When In₄SiS₄ (Cc, #9) (+2% uniaxial strain along [010], other dimensions held) is calculated with GW (G₀W₀@PBEsol), the computed smallest direct gap is 1.029 eV. When Ti5TeS3 (Cm) (on the lattice of Zr5TeS3) is calculated with DFT (PBEsol) (remark: doubtful: a control may not isolate what it is meant to, or may not be quite as described), the density of states within about 0.2 eV of the Fermi level is 0.767 states/eV per atom. When MgZn₅SeTe₅ (P3m1, #156) is calculated with DFT (PBEsol), the formation energy is -0.52 eV/atom. When HfPt₃Si₄ (Pm, #6) is calculated with DFT (PBEsol), the density is 11.33 g/cm³, the mean distance to the nearest neighbour is 2.458 Å, the lattice constant a is 5.396 Å, the lattice constant b is 3.568 Å, the lattice constant c is 6.889 Å and the β of the conventional cell is 104.4 °. When C7H5IO2 (P21) (at 4.5 GPa) is calculated with r²SCAN+D3(BJ), the lowest optical phonon at the zone centre (negative if imaginary) is 42.44 cm⁻¹. We ran DFT (PBEsol) on B₄N₂PAs (P3m1, #156) and found that its volume is 9.2 Å³/atom. We ran SG4 on CdIrLi₂ (I4/mmm, #139) and found that its volume is 14.4 Å³/atom. We ran DFT-LDA on HfNbSnS₆ (R3, #146) (remark: doubtful: it includes the strain energy of another functional's geometry) and found that its formation energy is -1.03 eV/atom. When Ti5In3 (P63/mcm) is calculated with r2SCAN meta-GGA, the density of states within about 0.4 eV of the Fermi level is 1.071 states/eV per atom. When Al7NP3As3 (R3m) is calculated with HSE06 hybrid DFT, the computed smallest direct gap is 0.874 eV. When Ti₂Ir₂Co₂ZnAl (P-4m2, #115) is calculated with r2SCAN meta-GGA, the lattice constant a is 4.229 Å, the lattice constant c is 5.971 Å, the density is 10.73 g/cm³ and the mean distance to the nearest neighbour is 2.579 Å. We ran SevenNet-l3i5 (machine-learned potential) on Zr₃Ni₂Cu (Cmmm, #65) and found that its formation energy is -0.27 eV/atom. When Sr₃Fe₂O₄Cl₂ (I4/mmm, #139) is calculated with PET-OMat-S (machine-learned potential), the shear modulus (Hill average) is 34.83 GPa, the Young's modulus (Hill average) is 87.98 GPa, the elastic constant C11 is 140.6 GPa, the elastic constant C12 is 84.53 GPa, the elastic constant C13 is 28.36 GPa and the elastic constant C33 is 64.92 GPa. We ran rVV10 on C₁₄H₁₂N₂O₄ (P-1, #2) (-0.8% biaxial strain in the (001) plane) (remark: doubtful) and found that its hole mass (harmonic mean over directions) is 3.920 m_e. When InGa4AlAs6 (Pmm2) is calculated with DFT (PBEsol), the onset of strong absorption (10 per μm) is 1.796 eV, the reflectance at 589 nm is 42.41 %, the refractive index at 589 nm is 4.480, the extinction coefficient at 589 nm is 1.043, the refractive index at 193 nm is 0.965 and the extinction coefficient at 193 nm is 2.586. When CO₂ (P2₁/c, #14) is calculated with r2SCAN meta-GGA (remark: doubtful), the electron effective mass is 1.40 m_e.